Within r²SCAN+rVV10, the interface between Ir(111) and wolframite-type InTaO$_{4}$($\bar{1}$11) is found to have a vertical distance across the interface of 1.92 Å.
RbSmO$_{2}$(0001) with a 4H SiC(0001)A overlayer was studied in r²SCAN+rVV10 with HSE06 band edges (remark: 4f levels left out), where its valence band offset (SiC relative to RbSmO$_{2}$) equals -1.86 eV and its conduction band offset (SiC relative to RbSmO$_{2}$) equals -3.60 eV.
Within DFT-r2SCAN, Pt2Ga3 on 4H-SiC(000-1) is found to have a specific interface energy γ$_{i}$ of 1.44 J/m2.
Pm-3m SrTiO3(110), distorted by relaxation, on P42/mnm IrO2(100) was studied in r²SCAN+rVV10 (remark: it rests on a soft mode; an idealized interface; this method failed its lab check), where its relaxed-ion inverse interface capacitance equals 2.1 m²/F and its added EOT (electronic + ionic response) equals 0.7 Å.
Within r²SCAN+rVV10, the interface between Rh(111) and BaO-terminated cubic perovskite-type BaTiO$_{3}$(001) (remark: this method failed a lab check: a work of adhesion's change between two substrates) is found to have an interfacial cleavage energy of 0.77 J/m2, an effective work of adhesion min(W$_{sep}$, 2γ_metal) of 0.77 J/m2 and an equilibrium wetting angle θ$_{eq}$ of 135 degrees.
the Y$_{2}$Au/Ge(111) metal-semiconductor junction was studied in DFT-r2SCAN, where its specific interface energy γ$_{i}$ equals -1.54 J/m2.
Within r²SCAN with HSE06 band edges, the YCu$_{5}$/4H-SiC(000$\bar{1}$) metal-semiconductor junction (remark: this method failed its lab check) is found to have a Schottky barrier to the conduction band of 1.81 eV and a Schottky barrier to the valence band of 1.32 eV.
Within r²SCAN with HSE06 band edges, TiB on InAs(001) (remark: this method failed its lab check) is found to have a Schottky barrier to the conduction band of -0.16 eV and a Schottky barrier to the valence band of 0.41 eV.
a Ti$_{6}$O(10$\bar{1}$0)/hexagonal GaN(10$\bar{1}$0) Schottky contact was studied in r²SCAN+rVV10 with HSE06 band edges (remark: this method failed a lab check: a barrier's change between two metals on one substrate), where its Schottky barrier to the conduction band equals 0.54 eV and its Schottky barrier to the valence band equals 2.66 eV.
Within r²SCAN+rVV10, a film of hexagonal YSi$_{2}$(11$\bar{2}$0) on Ta(111) is found to have a work of separation (WoS) of 3.32 J/m2, a shortest distance across the interface of 2.63 Å and a V$_{CPD}$ of -0.09 eV.
the SnP$_{3}$/AlN(10$\bar{1}$0) metal-semiconductor junction was studied in r²SCAN with HSE06 band edges (remark: this method failed its lab check), where its Schottky barrier to the conduction band equals 2.47 eV and its Schottky barrier to the valence band equals 3.14 eV.
Within DFT-r2SCAN, amorphous SiO2/largely crystalline HfO2 with an oxide layer of 75% Ba and 25% Tb (remark: a learned potential made the glass) is found to have a threshold voltage shift of -1.059 V, a thickness increment Δt of 3.014 Å and an energy per cation with respect to the bulk crystalline oxide of -1.129 eV.
the Al$_{0.875}$In$_{0.125}$As/Ga$_{0.625}$In$_{0.375}$P heterojunction on GaAs(001) was studied in HSE06 + spin-orbit coupling, where its conduction band offset (Ga0.625In0.375P relative to Al0.875In0.125As) equals 0.060 eV, its valence band offset (Al0.875In0.125As relative to Ga0.625In0.375P) equals 0.022 eV, its calculated bandgap of Al0.875In0.125As equals 1.869 eV and its calculated bandgap of Ga0.625In0.375P equals 1.951 eV.
a film of SrBi$_{2}$O$_{4}$(100) on KDyS$_{2}$(10$\bar{1}$4) was studied in r²SCAN+rVV10, where its work of separation (WoS) equals 0.39 J/m2, its shortest distance across the interface equals 2.29 Å and its interface dipole (ID) equals -0.65 eV.
Within r²SCAN+rVV10 with HSE06 band edges, a Ta(110)/HfS$_{3}$(001) Schottky contact (remark: this method failed a lab check: a barrier's change between two metals on one substrate) is found to have a Schottky barrier to the conduction band of -0.01 eV and a Schottky barrier to the valence band of 1.94 eV.
Within DFT-r2SCAN, WSi$_{2}$(110)/Si(001), Cl interstitial at the interface (incorporated dose: 1.12x10^14 at/cm2) (remark: another sort of site lies lower; an idealized interface; this method failed its lab check) is found to have a Schottky barrier height for electrons of 0.62 eV and a hole barrier height of 0.16 eV.